Simulation summary

compound & space group & case & theory & γ_surf [J m⁻²] \\
\hline
Pd2La2Ge (100) & P4/mbm, #127 & 11.3 Å thick layer & MACE-MPA-0 (machine-learned potential) & 0.85 \\
AlAg2Y3 (10-10) & P-3m1, #164 & 17.5 Å thick layer & DFT (PBEsol) & 1.23 \\